First-principles data

Task: estimate the B3LYP-D4/C-PCM with no outer waters result for [Sn(OH)6]²⁻ in aqueous solution (oct., spin mult. 1).
Answer: shortest Sn–OH bond length 2.088 angstrom and greatest tin–oxygen distance to coordinated OH⁻ 2.102 angstrom